| Compound | Case | Functional | Remark | pK_a at 25 °C |
|---|---|---|---|---|
| [Sn(HO2)(OH)3(H2O)2] = [Sn(HO2)(OH)4(H2O)]⁻ + H⁺ in aqueous solution | ligand, in any protonation state: peroxide | PBE0-D3(BJ)/SMD//B3LYP-D4 with no outer waters and a literature proton hydration energy | the same calculation in ωB97M-V/SMD missed its lab check; the method's mean absolute error on like measurements is 4.1 log units | 5.8 |